* Ra2BiTaO6 [R-3m]: HSE06 magnetic moment 0.00 μB per atom
* NaCuS [P4/nmm, no. 129]: optB88-vdW magnetic moment 0.00 μB per atom
* Ce2Ni3RuAl2 [P3m1, no. 156]: r2SCAN magnetic moment 0.00 μB per atom
* FeCrO2(OH)2 [Pm]: r2SCAN+U magnetic moment 0.25 μB per atom
* ordered Sr0.5Ca0.5Se [R-3m, no. 166]: r2SCAN+rVV10 magnetic moment 0.00 μB per atom
* B4C [Cm, no. 8]: PBE magnetic moment 0.00 μB per atom
* Be2AlF7 [R-3m]: r2SCAN magnetic moment 0.00 μB per atom
* Zn2GeTe4 [I-4]: HSEsol magnetic moment 0.00 μB per atom
* GdRh2S [P4mm, no. 99]: r2SCAN magnetic moment 1.77 μB per atom
* Hf6PtAs2 [P-62m]: r2SCAN magnetic moment 0.00 μB per atom
* Ni6Ge2As [P-62m, no. 189]: r2SCAN magnetic moment 0.00 μB per atom
* LuOCl [P-3m1]: r2SCAN+rVV10 magnetic moment 0.00 μB per atom
* La2Mn2GaGe3 [I-4m2, no. 119]: PBE magnetic moment 0.00 μB per atom
* MnBr2·2H2O [C2/m, no. 12]: r2SCAN+rVV10 magnetic moment 0.00 μB per atom
* Li8GeO6 [R-3, no. 148]: r2SCAN magnetic moment 0.00 μB per atom
* KCuSe [P63/mmc, no. 194]: HSE06+D3 magnetic moment 0.00 μB per atom